DFT results

(2×2)-O_hcp/Ru(0001) at θ_O = 0.25, surface Ru atom (bonded to O and 9 Ru, and to Cl of the adsorbate; 1.1 Å below the adsorbate-free surface's top heavy atom; one of 2 alike) beside intact adsorbed HfCl4, θ = 0.99 nm⁻² / RPBE ΔSCF on r²SCAN+rVV10 geometries (remark: its lab check passed, but had no case like this) / Ru 3d5/2 XPS peak position on a Fermi-referenced binding-energy scale calibrated with one measured line: 280.04 eV / XPS chemical shift of Ru 3d5/2 from the substrate component: 0.05 eV